Simulation summary

r2SCAN with HSE06 band edges gives a P atom occupying a S lattice site in Y3ONS2 (space group C2/m) (4i, frac. coords. 0.36 0 0.53, growth conditions minimizing the defect's E_form) a charge-state +2 formation energy (EF at the VB maximum) of -0.20 eV.
r2SCAN with HSE06 band edges gives an Al vacancy defect in Ca3Al2N4 (space group C2/c) (at the chemical potential limit most favorable to the defect) a charge-state +1 formation energy (EF at the VB maximum) of 3.33 eV.
r2SCAN with HSE06 band edges predicts that a W atom occupying a Ta lattice site in trirutile ZnTa2O6 (at the chemical potential limit most favorable to the defect) has a charge-state +1 formation energy (EF at the VB maximum) of -2.75 eV, a charge-state 0 formation energy (EF at the VB maximum) of 0.62 eV, a charge-state -1 formation energy (EF at the VB maximum) of 4.23 eV, a charge-state -2 formation energy (EF at the VB maximum) of 8.15 eV and a charge-state -3 formation energy (EF at the VB maximum) of 12.45 eV.
r2SCAN with HSE06 band edges gives a Li vacancy defect in LiTaO3 (space group Pnma) (at the chemical potential limit most favorable to the defect) (remark: further charges may be stable) a charge-state +1 formation energy (EF at the VB maximum) of 2.04 eV and a charge-state -1 formation energy (EF at the VB maximum) of 3.03 eV.
r2SCAN with HSE06 band edges gives Nb on Sc's site in ScNbO4 (space group Pnc2) (in the growth that favours it most) a charge-state +2 formation energy (EF at the VB maximum) of -7.40 eV, a charge-state +1 formation energy (EF at the VB maximum) of -3.52 eV, a charge-state 0 formation energy (EF at the VB maximum) of 0.78 eV, a charge-state -1 formation energy (EF at the VB maximum) of 5.19 eV and a charge-state -2 formation energy (EF at the VB maximum) of 9.72 eV.
r2SCAN with HSE06 band edges predicts that F on O's site in Hf7ZrO16 (space group P-1) (site 2i at 0.24 0.95 0.36, in the growth that favours it most) (remark: further charges may be stable) has a charge-state 0 formation energy (EF at the VB maximum) of 0.76 eV.
r2SCAN with HSE06 band edges predicts that a Ge-on-Bi antisite in sillenite-type Bi12GeO20 (at the chemical potential limit most favorable to the defect) has a charge-state +1 formation energy (EF at the VB maximum) of -0.83 eV.
r2SCAN with HSE06 band edges predicts that a Mg-on-Cd antisite in ordered Mg0.125Cd0.875O (space group P3m1) (1b position, (x, y, z) = (1/3, 2/3, 0.49), growth chemical potentials giving the defect its lowest E_form) has a charge-state 0 formation energy (EF at the VB maximum) of 0.05 eV.
r2SCAN with HSE06 band edges predicts that a F atom occupying an O lattice site in foordite (SnNb2O6) (Wyckoff position 8f (0.14, 0.46, 0.93), at the chemical potential limit most favorable to the defect) (remark: further charges may be stable) has a charge-state +1 formation energy (EF at the VB maximum) of -1.37 eV and a charge-state 0 formation energy (EF at the VB maximum) of 0.74 eV.
r2SCAN with HSE06 band edges gives an Y-on-Nb antisite in fergusonite YNbO4 (at the chemical potential limit most favorable to the defect) (remark: further charges may be stable) a charge-state -1 formation energy (EF at the VB maximum) of 4.48 eV and a charge-state -2 formation energy (EF at the VB maximum) of 5.89 eV.
r2SCAN with HSE06 band edges predicts that a K vacancy defect in KBH4 (space group P42/nmc) (μi fixed by the host's decomposition phases) has a charge-state +3 formation energy (EF at the VB maximum) of -1.69 eV.
r2SCAN+rVV10 with HSE06 band edges gives H in an interstitial position in Mg2HgTe3 (space group Cc) (at the chemical potential limit most favorable to the defect) a charge-state +1 formation energy (EF at the VB maximum) of 0.58 eV.
r2SCAN with HSE06 band edges gives a Mg-on-Cu antisite in Cu2MgO4 (space group I41/a) (μi fixed by the host's decomposition phases) a charge-state +1 formation energy (EF at the VB maximum) of 1.50 eV.
r2SCAN with HSE06 band edges gives a Li atom occupying a Sn lattice site in Sn2O(SO4) (space group P-421c) (Wyck. 8e, frac. coords 0.02 0.29 0.76, defect's lowest-energy growth limit) a charge-state 0 formation energy (EF at the VB maximum) of 0.36 eV.
r2SCAN+rVV10 with HSE06 band edges gives a La atom occupying a Ba lattice site in Ba4Bi2O (space group I4mm) (4b lattice site, (x, y, z) = (0, 0.5, 0.16), growth limit where this defect forms most easily) (remark: further charges may be stable) a charge-state +1 formation energy (EF at the VB maximum) of -0.56 eV and a charge-state 0 formation energy (EF at the VB maximum) of 0.50 eV.
r2SCAN with HSE06 band edges predicts that a Ba-on-Cd antisite in Ba3CdTa2O9 (space group P-3m1) (at the chemical potential limit most favorable to the defect) has a charge-state 0 formation energy (EF at the VB maximum) of 1.51 eV.